## CsTiBr3 in C2/m
r2SCAN+U+rVV10 results
hull distance: 0.0 meV per atom
volumetric mass density: 4.33 g/cm³

## Rh
r2SCAN meta-GGA results
mean linear CTE at 300 K: 8.5 ×10⁻⁶ K⁻¹
mean coefficient of linear thermal expansion from 300 to 1000 K: 9.1 ×10⁻⁶ K⁻¹
direction-averaged linear thermal expansivity at 300 K from a full quasi-harmonic calculation: 8.9 ×10⁻⁶ K⁻¹
electronic contribution to the thermal expansion coefficient: 0.2 ×10⁻⁶ K⁻¹
Grüneisen parameter γ at 300 K: 2.39
(∂P/∂T)_V at 300 K: 7.0 MPa/K
lab value: linear thermal expansion coefficient 8.28 10⁻⁶/K (fcc, 293 K), Grüneisen parameter 2.3 (close-packed)